Calculated properties

## rhombohedral SrTl$_2$Se$_2$O$_8$ (R$\bar{3}$m)
DFT (PBEsol) results
E$_f$: -1.26 eV per atom

## hexagonal PtMn$_7$ (P$\bar{6}$m2), on the lattice of PtNi7
DFT (PBEsol) results
avg. NN distance r$_{NN}$: 2.433 Å
Mn-site bond length averaged over the 12 nearest neighbours: 2.501 Å

## triclinic Mg$_2$SiGeO$_6$ (P1), -1.5% uniaxial strain along [001]
DFT (r2SCAN) results
longest Mg bond length in the first coordination shell: 2.283 Å
mean transverse normal strain: 0.880 %

## monoclinic CaZnO$_2$ (P2$_1$/m), at 2 GPa
hybrid DFT (HSE06) results
computed smallest direct gap: 4.108 eV